Relaxed structures from a DFT study of interstitial H in amorphous Ga-Zn oxide (Ga:Zn = 1:2)

They can include metastable forms and reference structures, such as a clean host or a free molecule. Learned potentials proposed many of the starting structures, and made any amorphous part.

A periodic cell (Ga24HO84Zn48, charge +1), relaxed in r2SCAN:
157
Lattice="12.5407 0 0 0 12.5407 0 0 0 12.5407" pbc="T T T"
Zn 11.195 7.302 0.037
O 7.08 11.489 0.008
O 12.041 0.563 0.138
Zn 2.227 11.073 0.108
Ga 7.289 7.708 0.241
O 8.977 1.255 0.374
O 6.91 3.041 0.368
Zn 0.982 3.909 0.519
O 0.469 10.285 0.451
Ga 5.67 10.456 0.559
O 4.611 1.419 0.926
O 9.621 6.487 0.889
Ga 10.195 4.734 0.954
O 1.904 5.592 0.998
O 10.062 11.018 0.991
Ga 11.803 11.492 1.109
Zn 2.744 1.072 1.204
Zn 7.057 4.771 1.216
Ga 3.242 6.858 1.339
Zn 8.369 11.861 1.362
O 11.905 4.49 1.582
O 12.207 7.397 1.681
Zn 0.81 8.886 1.738
Zn 12.176 1.674 1.797
O 1.441 2.441 1.856
Ga 8.923 2.031 2.076
O 8.933 3.903 2.111
O 7.382 7.933 2.082
O 2.647 8.374 2.132
O 2.469 11.912 2.191
O 4.784 6.617 2.319
O 5.338 10.025 2.315
Zn 5.434 2.073 2.528
Ga 0.221 5.885 2.556
O 4.106 3.562 2.739
Zn 9.221 7.357 2.693
O 12.289 12.286 2.71
Ga 5.703 8.255 2.829
O 7.333 1.608 2.906
O 10.535 1.617 2.855
O 6.618 4.732 3.087
Zn 4.122 11.299 3.089
Ga 2.316 3.378 3.221
O 7.983 11.386 3.247
Ga 4.87 5.093 3.439
O 0.636 9.728 3.508
O 1.514 4.973 3.569
O 9.974 8.862 3.63
Ga 1.278 11.476 3.625
O 5.1 0.337 3.806
Ga 8.245 4.504 3.873
Ga 6.956 0.158 4.008
Zn 2.461 8.892 3.995
O 9.248 5.965 4.062
Ga 11.194 0.413 4.188
O 12.241 6.683 4.298
Zn 11.776 8.613 4.275
Ga 9.034 10.244 4.327
O 2.905 10.755 4.549
O 5.225 8.327 4.59
O 2.432 2.429 4.807
O 4.111 5.395 5.034
O 10.297 11.473 4.971
O 0.394 12.368 5.102
Zn 4.05 1.186 5.221
Zn 1.294 5.95 5.249
O 8.186 3.408 5.331
Zn 10.687 6.055 5.33
O 2.199 7.739 5.536
O 7.354 0.621 5.743
O 10.69 1.431 5.679
O 5.073 2.743 5.699
Zn 4.163 7.171 5.708
O 8.069 9.81 5.838
Zn 1.225 1.351 5.926
Zn 3.44 3.837 5.956
Zn 6.19 9.237 5.961
Ga 6.805 2.417 6.098
Zn 10.028 3.149 6.119
O 11.486 4.431 6.084
O 12.226 9.204 6.183
Zn 9.346 0.246 6.279
Zn 11.896 11.099 6.277
Zn 3.388 11.087 6.389
O 2.937 0.471 6.687
O 1.811 4.788 6.81
O 5.325 10.813 6.82
Ga 1.363 8.654 6.933
O 10.001 6.913 6.971
Zn 8.586 8.291 7.105
Ga 0.167 3.955 7.363
O 6.725 8.033 7.439
Zn 7.049 11.498 7.374
O 0.533 2.174 7.506
O 3.984 7.059 7.597
Zn 11.279 8.238 7.632
O 2.222 10.1 7.596
O 8.717 12.131 7.898
O 6.694 2.357 7.951
O 9.467 3.54 7.958
O 0.518 7.518 8.137
O 11.451 11.628 8.056
Zn 2.684 5.906 8.192
Zn 10.05 5.37 8.264
Ga 2.694 0.878 8.491
Zn 12.029 0.86 8.53
O 9.792 9.23 8.548
Ga 5.459 7.449 8.602
Zn 4.911 10.633 8.759
O 3.391 2.507 8.95
Ga 8.123 2.908 8.924
O 11.899 4.618 8.945
Ga 9.879 11.088 8.861
Zn 5.252 2.231 9.176
O 3.725 12.034 9.288
O 1.195 0.223 9.379
Zn 1.959 10.897 9.36
Zn 0.253 6.209 9.546
O 6.734 11.049 9.482
O 5.884 6.124 9.741
O 4.965 8.918 9.658
O 9.365 6.218 9.835
O 2.139 5.385 9.893
H 9.569 1.393 9.971
O 11.146 1.547 10.128
Zn 9.7 8.017 10.128
O 8.575 1.504 10.178
Zn 2.616 3.559 10.428
O 7.51 3.778 10.396
Zn 7.65 5.707 10.412
Zn 11.512 3.426 10.516
Zn 6.727 9.451 10.553
O 9.536 11.529 10.643
Zn 7.397 12.37 10.722
O 5.678 1.227 10.799
O 2.024 9.686 10.837
Zn 0.763 1.098 11.167
Zn 0.324 9.011 11.215
Zn 4.152 12.532 11.158
O 0.86 3.121 11.318
O 0.179 6.963 11.305
Zn 3.848 8.91 11.283
Zn 4.963 5.694 11.37
O 10.977 8.862 11.364
O 4.274 3.865 11.496
O 8.275 8.622 11.453
Zn 1.914 6.248 11.636
Zn 10.388 0.469 11.653
Ga 8.392 2.78 11.757
O 10.037 3.722 11.942
Zn 9.566 10.064 11.946
O 2.388 0.398 11.957
O 3.645 7.072 12.05
Ga 5.308 2.498 12.155
O 4.134 10.823 12.169
O 6.822 5.989 12.326
O 5.833 8.787 12.313

A periodic cell (Ga24HO84Zn48, charge +1), relaxed in HSE06:
157
Lattice="12.5407 0 0 0 12.5407 0 0 0 12.5407" pbc="T T T"
Zn 11.212 7.292 0.049
O 7.065 11.497 0.026
O 12.04 0.544 0.137
Zn 2.214 11.077 0.08
Ga 7.272 7.726 0.237
O 8.977 1.265 0.377
O 6.916 3.052 0.363
Zn 0.991 3.907 0.537
O 0.467 10.274 0.459
Ga 5.657 10.461 0.564
O 4.606 1.446 0.925
O 9.645 6.473 0.907
Ga 10.199 4.723 0.97
O 1.959 5.561 0.967
O 10.06 11.023 0.976
Ga 11.802 11.479 1.109
Zn 2.745 1.066 1.203
Zn 7.063 4.779 1.211
Ga 3.247 6.852 1.334
Zn 8.366 11.843 1.37
O 11.907 4.491 1.594
O 12.253 7.378 1.673
Zn 0.829 8.884 1.748
Zn 12.185 1.643 1.8
O 1.441 2.436 1.868
Ga 8.929 2.03 2.079
O 8.94 3.897 2.126
O 7.369 7.943 2.074
O 2.656 8.357 2.143
O 2.464 11.921 2.203
O 4.785 6.623 2.321
O 5.326 10.026 2.314
Zn 5.437 2.07 2.527
Ga 0.193 5.877 2.583
Zn 9.201 7.354 2.697
O 12.278 12.268 2.71
O 4.106 3.563 2.756
Ga 5.697 8.261 2.834
O 7.34 1.602 2.903
O 10.538 1.603 2.851
O 6.617 4.738 3.08
Zn 4.118 11.309 3.097
Ga 2.316 3.384 3.22
O 7.981 11.391 3.258
Ga 4.871 5.098 3.431
O 0.643 9.727 3.511
O 1.515 4.981 3.557
O 9.988 8.869 3.592
Ga 1.274 11.475 3.623
O 5.104 0.344 3.812
Ga 8.231 4.503 3.876
Ga 6.956 0.166 4.011
Zn 2.463 8.896 4
O 9.226 5.965 4.069
Ga 11.187 0.405 4.188
O 12.226 6.677 4.304
Zn 11.778 8.615 4.27
Ga 9.041 10.231 4.308
O 5.234 8.333 4.595
O 2.9 10.759 4.55
O 2.433 2.442 4.806
O 4.116 5.398 5.023
O 10.297 11.46 4.958
O 0.39 12.378 5.089
Zn 4.054 1.205 5.225
Zn 1.3 5.957 5.24
O 8.174 3.412 5.331
Zn 10.671 6.037 5.33
O 2.201 7.74 5.542
O 7.34 0.632 5.744
O 10.656 1.412 5.67
O 5.075 2.748 5.727
Zn 4.173 7.169 5.707
O 8.09 9.757 5.799
Zn 1.23 1.354 5.922
Zn 3.441 3.847 5.943
Zn 6.21 9.249 5.964
Ga 6.805 2.425 6.11
Zn 10.024 3.133 6.123
O 11.476 4.417 6.078
O 12.231 9.211 6.179
Zn 9.319 0.21 6.255
Zn 11.893 11.106 6.271
Zn 3.383 11.09 6.389
O 2.939 0.476 6.687
O 1.798 4.792 6.805
O 5.325 10.814 6.832
Ga 1.359 8.655 6.931
O 10.01 6.909 6.97
Zn 8.589 8.278 7.092
Ga 0.158 3.958 7.356
O 6.73 8.039 7.446
Zn 7.008 11.542 7.441
O 0.514 2.18 7.488
O 4 7.041 7.594
Zn 11.279 8.241 7.619
O 2.225 10.093 7.593
O 8.714 12.107 7.889
O 6.699 2.356 7.962
O 9.455 3.544 7.954
O 11.445 11.635 8.049
O 0.518 7.532 8.141
Zn 2.686 5.901 8.178
Zn 10.045 5.368 8.268
Ga 2.702 0.874 8.49
Zn 12.029 0.864 8.532
O 9.799 9.229 8.547
Ga 5.468 7.439 8.596
Zn 4.889 10.612 8.761
Ga 8.13 2.9 8.929
O 11.904 4.622 8.941
Ga 9.882 11.084 8.855
O 3.391 2.497 8.954
Zn 5.255 2.263 9.193
Zn 1.947 10.904 9.348
O 3.718 12.029 9.284
O 1.199 0.234 9.373
Zn 0.268 6.209 9.542
O 6.703 11.073 9.501
O 5.891 6.118 9.732
O 4.969 8.903 9.656
O 9.355 6.227 9.826
O 2.149 5.389 9.884
H 9.574 1.391 9.977
O 11.151 1.549 10.135
Zn 9.682 8.025 10.129
O 8.588 1.505 10.184
Zn 2.62 3.563 10.425
O 7.524 3.768 10.398
Zn 7.651 5.697 10.415
Zn 11.524 3.425 10.52
Zn 6.716 9.461 10.553
O 9.544 11.524 10.634
Zn 7.384 12.379 10.749
O 5.672 1.237 10.805
O 2.012 9.706 10.834
Zn 0.759 1.104 11.169
Zn 0.324 8.996 11.22
Zn 4.147 12.533 11.151
O 0.867 3.126 11.328
O 0.197 6.963 11.301
Zn 3.841 8.919 11.274
Zn 4.966 5.705 11.361
O 10.974 8.84 11.371
O 4.294 3.867 11.474
O 8.262 8.633 11.454
Zn 1.931 6.242 11.632
Zn 10.384 0.468 11.656
Ga 8.402 2.784 11.764
Zn 9.582 10.061 11.933
O 2.385 0.401 11.955
O 10.039 3.727 11.953
O 3.653 7.087 12.049
Ga 5.315 2.508 12.156
O 4.13 10.828 12.168
O 6.827 6.005 12.328
O 5.83 8.805 12.31
